First-principles data

chlorine substituting for oxygen in amorphous gallium zinc oxide with Ga:Zn = 1:2, at an O site originally bonded to Ga at 1.92 Å, Zn at 1.96 Å, Zn at 1.99 Å, Zn at 2.09 Å by r2SCAN (remark: a learned potential made the glass; not checked against measurements; one site in one model; includes a lasting rearrangement of the glass) => Fermi level, counted upwards from the conduction band minimum, at which the ion takes two electrons and parts into a neutral O vacancy and a distant ion (charge +1) 0.29 eV
NbSi2 (P6222), Pd migration by the vacancy mechanism, on Nb's site, paired with a vacancy of Nb by r2SCAN => QB(Pd, TS) from Bader charge analysis -0.60 e, magnetic moment of Pd at the transition state 0 μ_B, transition-state relaxation volume 1.9 Å3, shortest Pd–Si separation in the transition-state geometry 2.55 Å, shortest Pd–Nb separation in the transition-state geometry 3.02 Å
a shorted capacitor of tetragonal (P4mm) BaTiO3 (001) on SrO-ended SrRuO3(001) and under Au(001), 17 cation planes thick, ending in TiO2, cubic perovskite SrRuO3 and fcc Au strained to fit the film, abrupt single-domain model, polarized away from the top interface, planes counted from the interface that the polarization points away from by r2SCAN+rVV10 (remark: not checked against measurements) => out-of-plane polar displacement of cations relative to anions in cation layer 13 0.14 Å, out-of-plane polar displacement of cations relative to anions in cation layer 14 0.12 Å, out-of-plane polar displacement of cations relative to anions in cation layer 15 0.14 Å, out-of-plane polar displacement of cations relative to anions in cation layer 16 0.13 Å, out-of-plane polar displacement of cations relative to anions in cation layer 17 0.10 Å
1T-HfS₂ (P-3m1), Bi_S center by HSE06 (remark: a charge may not be stable; not checked against measurements) => ZPL position for hole capture by a center of charge -1 1.35 eV, Franck–Condon shift for hole capture at charge -1 0.41 eV, average phonon energy for hole capture in charge state -1 23 meV, lower bound on the Huang–Rhys factor S for hole capture in charge state -1 17.6, classical energy barrier for hole capture by multiphonon emission at charge -1 0.54 eV, luminescence band maximum for radiative capture of a hole by the defect with charge -1 0.94 eV
the reaction Al(CH3CH(CH2)CH3)2(acac)* → Al(CH3CH(CH2)CH3)2* + acac* on Al/Ru-terminated RuAl(110), acac: acetylacetonate by harmonic transition-state theory on optB88-vdW//rev-vdW-DF2 (remark: the same calculation in rev-vdW-DF2 missed its lab check on barriers; the barrier may be too low, as DFT didn't follow the whole path; DFT didn't follow the whole path) => log10 kf(200 °C) in s⁻¹ 3.3, log10 kf(300 °C) in s⁻¹ 5.2, log10 kf(400 °C) in s⁻¹ 6.6, lg(k_rev/s⁻¹) at 300 °C, site-normalised, unit coverages 7.6, log10 of the reactive uptake coefficient per gas-surface collision at T = 300 °C 0.0
bare α-Al2O3(0001), surface Al atom (bonded to 3 O, and to N of the adsorbate; 0.4 Å above the adsorbate-free surface's top heavy atom; Al-O 1.73 to 1.75 Å, Al-adsorbate N 1.94 Å) beside intact adsorbed Ta(NMe2)5, coverage 0.73 per nm² by r2SCAN ΔSCF on r2SCAN+rVV10 geometries (remark: its lab check passed, but had no case like this; partly dissociated, with a bond stretched by over 18%; at best metastable, as a reacted form is lower) => Al 2p3/2 core-level shift with respect to the substrate line -1.06 eV, ΔBE_initial(Al 2p3/2) vs. substrate peak -1.19 eV, relaxation contribution to the Al 2p3/2 chemical shift with respect to the substrate peak 0.13 eV
MgO, Hᵢ–Ti_Mg, charge 0, spin 1/2, about Cs symmetry, nucleus: Ti with 1 H at 1.62 Å and 6 O at 2.15 to 2.18 Å, part of the defect and with the most spin by DD-PBE0 on HSE06 geometries (remark: transition-metal guests' couplings missed their lab check; much of the isotropic part may be the PAW potential's error; the orbital term is left out, and may be large) => isotropic HFCC of titanium-47 47.1 MHz
hydroxylated m-HfO₂(-111) slab with 2.3 singly coordinated and 2.3 bridge-bonded OH groups per nm² of surface, Mo atom (in Cl3HMoO; bonded to O and 3 Cl, and to 2 O of the surface) of the adsorbed product of the step O-MoCl4* + H2O → O-MoCl3(OH)* + HCl (earlier: MoCl5 binds at O-H and loses Cl as HCl), coverage 0.76 per nm² by r2SCAN ΔSCF on r2SCAN+rVV10 geometries (remark: its lab check passed, but had no case like this; its calibration, in a metal, may not carry over; the product may have lower forms; about the mean of a spin-split line; functionals disagree widely; less sure for a transition metal in a compound) => Mo 3d5/2 core ionization energy (relative to the vacuum level of the surface with no adsorbate, calibrated using one experimental peak) 237.00 eV
amorphous oxide with a metal composition of In:Ga:Zn = 2:3:1, In atom (bonded to 5 O; 3.98 Å from the defect) at an O vacancy (charge 0; the missing O was bonded to 3 In and 1 Ga; nearest metals In at 1.7 Å, In at 2.3 Å, Ga at 2.5 Å, Ga at 2.8 Å and In at 2.8 Å) by LAK on r2SCAN geometries (remark: such values missed their lab check, which had only other elements; a learned potential made the glass) => ¹¹⁵In quadrupole coupling C_Q (eQV_zz/h) 183 MHz
Al7BN8 (Cm), W on B's site, an ordered alloy by r2SCAN with HSE06 band edges => most positive thermodynamically stable charge state 3 e, q_min (lowest stable charge state) -1 e
Si dangling bond (backed by three N) with P in place of the Si near the interface of SiO2 on Si3N4 (model 2), 2.3 Å into the amorphous Si3N4 from interface 1 by r2SCAN (remark: one site in one model; not checked against measurements) => passivation reaction energy (negative if exothermic) exchanging atoms with black P and Si (Fermi level at mid-gap of amorphous Si3N4) 0.37 eV
amorphous In-Ga-O with In:Ga = 1:1, O atom (bonded to 3 In and 1 Ga at 1.87 to 2.31 Å), defect-free, quenched sample 8 by r2SCAN (remark: such values missed their lab check; a learned potential made the glass) => oxygen-17 quadrupolar coupling C_Q -3.29 MHz, EFG asymmetry parameter η 0.32